At the PET-MAD-S 1.6 (machine-learned potential) level, Sn5CdTe5Se (space group #8) shows a bulk modulus B_0 of 28 GPa. According to PET-OMAD-S (machine-learned potential), TaVMo (space group Imma) has a bulk modulus B_0 of 209 GPa.